Computed values

Compound	Symmetry	Theory	Result
Ir₂FeGa	No. 123	r²SCAN	average interband ε₂ between 800 and 2500 nm 18
Na2CaPuCl8	P2/m	r²SCAN+U	mean atomic volume 28.3 A^3/atom